crystal & functional & remark & thermochemical threshold energy at 0 K [eV] \\
\hline
gas-phase dissociative ionization e⁻ + SbCl2(NEtMe) → SbCl2⁺ + NEtMe + 2 e⁻ & B2GP-PLYP-D3(BJ)//ωB97X-D3(BJ) & not checked against measurements & 10.71 \\